Computed values

ScInSn (Cmcm) by r2SCAN => K_0 68 GPa
Cs3Tl2MgBr9 (P-3m1) by r2SCAN+rVV10 => reflectivity (450 nm) 10 %, reflectivity (550 nm) 11 %, reflectivity (633 nm) 13 %, reflectivity (650 nm) 13 %
URuGa5 (P4/mmm) by r2SCAN => ρλ along the worst axis 31.5 ×10⁻¹⁶ Ω m²
C18H20N4O4 (P1) by r2SCAN+SOC => SOC-induced valence-band spin splitting 0.00 meV, conduction-band spin splitting 0.00 meV